DFT results

| crystal | symmetry | system | method | result |
|---|---|---|---|---|
| Al7PAs2Sb4 | R3m | at 4 GPa | evGW0@PBEsol | theoretical direct gap E_g,dir 1.264 eV |
| CuAlBr4 (copper(I) tetrabromoaluminate) | I-4, no. 82 | cell parameters taken from CuGaBr4 | HSE06 | elastic tensor component C33 14.92 GPa; elastic tensor component C44 7.34 GPa; ν_H 0.147; polycrystalline longitudinal elastic wave velocity v_l 1.846 km/s; polycrystalline shear wave velocity 1.187 km/s; Debye temperature from elastic constants 121.1 K |
| CClN | Pmmn, no. 59 | pressurized to 4.5 GPa | HSE06+D3 | theoretical VBM–CBM gap 6.49 eV |
| Ag5PdAl | P1 | - | optPBE-vdW | theoretical VBM–CBM gap 0.00 eV |